Simulation summary

[SevenNet-0 (machine-learned potential)] MnFeIr4Co2 [Pmmm], 1 + 1 superlattice: B0 = 235 GPa